1. layered perovskite Sr₂VO₄(001) slab, 6.3 Å film: r2SCAN meta-GGA D(E) averaged from about 0.2 eV below to about 0.2 eV above E_F 0.371 states/eV per atom, spin polarisation near the Fermi level 95.08 %, largest on-site spin moment 0.772 μB
2. C40 tantalum disilicide(0001) slab, 6.6 Å film: DFT (PBEsol) nearest-neighbor distance averaged over all atoms 2.588 Å, slab thickness d between the centres of the outermost atoms 4.513 Å, minimum interatomic distance 2.539 Å
3. Cu₂GaBi (P6̄m2), Pb(Bi) center, 1 in 8: DFT (PBEsol) (remark: doubtful) D(E) averaged from about 0.4 eV below to about 0.4 eV above E_F 0.298 states/eV per atom
4. ZrTiS6 (Pm): PBE+D3(BJ) atomic volume 19.0 Å3/atom
5. Ni2AuAlSb2 (R3m): DFT (PBEsol) unit cell dimension a 4.161 Å, cell length c 21.04 Å, density ρ 9.238 g/cm^3, nearest-neighbor distance averaged over all atoms 2.535 Å, minimum interatomic distance 2.462 Å
6. ordered Sn₀.₅Si₀.₅C (P3m1), Hᵢ⁰ center, 32-atom cell: optB86b-vdW calculated largest E_g near the Fermi energy 1.094 eV, calculated HOMO-LUMO gap 0.000 eV
7. TiZr₂SnS₈ (C2/m): DFT (PBEsol) atomic volume 22.0 Å3/atom
8. AlF₃ (aluminum fluoride) (Cmcm), Sn(Al) center (site 1 of 2), 1 in 6: DFT (PBE) total spin magnetic moment of the cell 1 μB
9. MoO₃ (molybdenum trioxide), P(O) center (site 1 of 3) in a sheet, 4.17% P: DFT (PBEsol) total spin magnetic moment of the cell 1 μB, largest on-site spin moment 0.280 μB
10. zinc-blende BP (F-43m): DFT (PBEsol) unit cell dimension a 4.521 Å, density ρ 3.004 g/cm^3, nearest-neighbor distance averaged over all atoms 1.958 Å, mean interatomic distance between boron and its 4 nearest neighbouring atoms 1.958 Å [experiment: a = 4.538 Å (sphalerite, 298 K, low-temperature form), density = 2.9 g/cm³]
11. Hf2NbZr2N5 (C2/m): DFT (PBE) density ρ 9.967 g/cm^3, nearest-neighbor distance averaged over all atoms 2.217 Å, unit cell dimension a 10.61 Å, lattice parameter b 3.209 Å, cell length c 7.901 Å, cell angle beta (conventional cell) 119.6 deg
12. L12 Fe3Pd (Pm-3m), (111) surface, 6.4 Å film: vdW-DF (remark: doubtful: it includes the strain energy of another functional's geometry) surface energy per unit area 1.79 J/m²